First-principles data

Calculations on the (010) surface of Hf4NbC3N2 in Imm2 (4.5 Å film) with PET-OMAD-S (machine-learned potential) yield a surface formation energy of 1.73 J/m².

With optB88-vdW, we obtain for Mn3FeTe4 (10-10) in P-3m1, trigonal (10.6 Å film) (remark: doubtful: it includes the strain energy of another functional's geometry) a surface formation energy of 0.61 J/m².